Computed values

| formula | system | functional | remark | result |
|---|---|---|---|---|
| surface reaction CH<sub>2</sub>CHCHCH_ads → CH<sub>2</sub>CHCHC_ads + H_ads on single-crystal Ru(10-11) | - | harmonic transition-state theory on rev-vdW-DF2 | this method missed its lab check on barriers | log10 of the forward rate constant in s⁻¹ (200 °C) 11.6; log10 of the forward rate constant in s⁻¹ (300 °C) 11.8; log10 of the forward rate constant in s⁻¹ (400 °C) 12.0; log10 of the backward rate constant in s⁻¹ (300 °C, per site at unit coverages) 5.2 |
| CH<sub>2</sub>CHCHC* → CHCHCHC* + H* on the Al-terminated Al<sub>3</sub>Ti(110) surface | - | harmonic transition-state theory on RPBE//rev-vdW-DF2 | - | log10 of the forward rate constant in s⁻¹ (200 °C) 0.9; log10 of the forward rate constant in s⁻¹ (300 °C) 3.1; log10 of the forward rate constant in s⁻¹ (400 °C) 4.7; log10 of the backward rate constant in s⁻¹ (300 °C, per site at unit coverages) 3.1 |
| the reaction MoCp(CO)2(NO)* → MoCp(CO)(NO)* + CO* on Mo(110) precovered with 4.6 H per nm² | 1.75 nm² cell | harmonic transition-state theory on rev-vdW-DF2 | this method missed its lab check on clean surfaces' barriers; may be too fast, as any rise to the separated fragments isn't counted | log10 of the forward rate constant in s⁻¹ (200 °C) 7.3; log10 of the forward rate constant in s⁻¹ (300 °C) 8.4; log10 of the forward rate constant in s⁻¹ (400 °C) 9.1; log10 of the reaction probability per collision from the gas (300 °C, if the layer doesn't block it) 0.0 |
| COH* → OH* + C* on O-precovered Rh(111) (6.0 O/nm²) | 1.01 nm² cell | harmonic transition-state theory on RPBE//rev-vdW-DF2 | - | log10 of the forward rate constant in s⁻¹ (200 °C) -9.4; log10 of the forward rate constant in s⁻¹ (300 °C) -5.6; log10 of the forward rate constant in s⁻¹ (400 °C) -2.9; log10 of the backward rate constant in s⁻¹ (300 °C, per site at unit coverages) 6.1 |
| *CH<sub>3</sub>N(C)CH<sub>2</sub>CH<sub>2</sub>NCH<sub>2</sub> → *CH<sub>3</sub>N(C)CH<sub>2</sub>CH<sub>2</sub>NCH + *H on the Al/Ni-terminated NiAl(110) facet | - | harmonic transition-state theory on RPBE//rev-vdW-DF2 | - | log10 of the forward rate constant in s⁻¹ (200 °C) 7.7; log10 of the forward rate constant in s⁻¹ (300 °C) 8.7; log10 of the forward rate constant in s⁻¹ (400 °C) 9.4; log10 of the backward rate constant in s⁻¹ (300 °C, per site at unit coverages) 7.5 |
| elementary step Cu(acac)2* → Cu(CH<sub>3</sub>C(O)CHC(CH<sub>2</sub>)O)(acac)* + H* over Cu(111) | acac: acetylacetonate | harmonic transition-state theory on RPBE//rev-vdW-DF2 | the reactant is unbound in this method, so this means little | log10 of the forward rate constant in s⁻¹ (200 °C) -2.5; log10 of the forward rate constant in s⁻¹ (300 °C) 0.1; log10 of the forward rate constant in s⁻¹ (400 °C) 1.9 |
| surface reaction CH<sub>3</sub>O_ads → CH<sub>3</sub>_ads + O_ads on single-crystal Ir(111) | - | harmonic transition-state theory on RPBE//rev-vdW-DF2 | - | log10 of the forward rate constant in s⁻¹ (200 °C) -1.3; log10 of the forward rate constant in s⁻¹ (300 °C) 1.2; log10 of the forward rate constant in s⁻¹ (400 °C) 3.0; log10 of the backward rate constant in s⁻¹ (300 °C, per site at unit coverages) -3.8 |
| the reaction Mo(NH3)F* → MoF* + NH3* on Mo/N-terminated β-Mo2N(001) | - | harmonic transition-state theory on optB88-vdW//rev-vdW-DF2 | the same calculation in rev-vdW-DF2 missed its lab check on barriers | log10 of the forward rate constant in s⁻¹ (200 °C) 9.9; log10 of the forward rate constant in s⁻¹ (300 °C) 10.3; log10 of the forward rate constant in s⁻¹ (400 °C) 10.7 |
| reaction Mo(N(CH3)2)* + H* → Mo* + HN(CH3)2* on Si-terminated tetragonal MoSi2(112) | - | harmonic transition-state theory on RPBE//rev-vdW-DF2 | the saddle is only one stage's, and another may be higher; DFT didn't follow the whole path | log10 of the forward rate constant in s⁻¹ (200 °C, per site at unit coverages) -0.6; log10 of the forward rate constant in s⁻¹ (300 °C, per site at unit coverages) 2.0; log10 of the forward rate constant in s⁻¹ (400 °C, per site at unit coverages) 3.7; log10 of the backward rate constant in s⁻¹ (300 °C, per site at unit coverages) 7.9 |
| surface reaction SiCH2CHCH2* → CH2CHCH2* + Si* on the Ni-terminated δ-Ni2Si(100) surface (axes b < a < c) | - | harmonic transition-state theory on r2SCAN+rVV10//rev-vdW-DF2 | the same calculation in rev-vdW-DF2 missed its lab check on barriers | log10 of the forward rate constant in s⁻¹ (200 °C) 1.7; log10 of the forward rate constant in s⁻¹ (300 °C) 3.7; log10 of the forward rate constant in s⁻¹ (400 °C) 5.2 |
| the reaction AlF* + H* → Al* + HF* on Al-terminated RuAl(100) | - | harmonic transition-state theory on rev-vdW-DF2 | this method missed its lab check on barriers; a lower path, on which other bonds change too, may exist; a lower minimum lies just before the saddle | log10 of the forward rate constant in s⁻¹ (200 °C, per site at unit coverages) -11.9; log10 of the forward rate constant in s⁻¹ (300 °C, per site at unit coverages) -7.5; log10 of the forward rate constant in s⁻¹ (400 °C, per site at unit coverages) -4.3 |
| reaction Al(hfac)I2* → Al(hfac)I* + I* on Al-terminated θ-CuAl2(001) | hfac: hexafluoroacetylacetonate | harmonic transition-state theory on rev-vdW-DF2 | this method missed its lab check on barriers; an adsorbate has partly split; an earlier saddle may be higher | log10 of the forward rate constant in s⁻¹ (200 °C) 12.5; log10 of the forward rate constant in s⁻¹ (300 °C) 12.4; log10 of the forward rate constant in s⁻¹ (400 °C) 12.4 |
| hydrogen loss from adsorbed CH<sub>3</sub>CH(CH)NCHCH (CH<sub>3</sub>CH(CH)NCHCH* → CH<sub>3</sub>C(CH)NCHCH* + H*) on the Ni/Si-terminated NiSi(010) slab with bulk axes b < a < c | - | harmonic transition-state theory on optB88-vdW//rev-vdW-DF2 | the same calculation in rev-vdW-DF2 missed its lab check on barriers | log10 of the forward rate constant in s⁻¹ (200 °C) 4.8; log10 of the forward rate constant in s⁻¹ (300 °C) 6.2; log10 of the forward rate constant in s⁻¹ (400 °C) 7.3; log10 of the backward rate constant in s⁻¹ (300 °C, per site at unit coverages) 2.5 |